{"compound": "gaseous SnHCl3", "system": "name: trichlorohydridotin", "method": "ωB97M-V//ωB97X-D3(BJ)", "Cl 3p AO contribution to the excess-electron MO (optimized anion) [%]": 42, "Sn 5s AO contribution to the excess-electron MO (optimized anion) [%]": 30, "Sn 5p AO contribution to the excess-electron MO (optimized anion) [%]": 21, "root-mean-square radius of the excess electron's orbital at the optimized anion geometry [Å]": 2.3}
{"compound": "gaseous SnCl4(PMe3)", "system": "name: tetrachloro(trimethylphosphine)tin", "method": "ωB97M-V//ωB97X-D3(BJ)", "Cl 3p AO contribution to the excess-electron MO (optimized anion) [%]": 47, "Sn 5s AO contribution to the excess-electron MO (optimized anion) [%]": 31, "Sn 5p AO contribution to the excess-electron MO (optimized anion) [%]": 18, "root-mean-square radius of the excess electron's orbital at the optimized anion geometry [Å]": 2.3}
{"compound": "gaseous GeCl3(OEt)", "system": "name: trichloro(ethoxy)germane", "method": "ωB97M-V//ωB97X-D3(BJ)", "Cl 3p AO contribution to the excess-electron MO (optimized anion) [%]": 46, "Ge 4s AO contribution to the excess-electron MO (optimized anion) [%]": 30, "Ge 4p AO contribution to the excess-electron MO (optimized anion) [%]": 14, "root-mean-square radius of the excess electron's orbital at the optimized anion geometry [Å]": 2.2}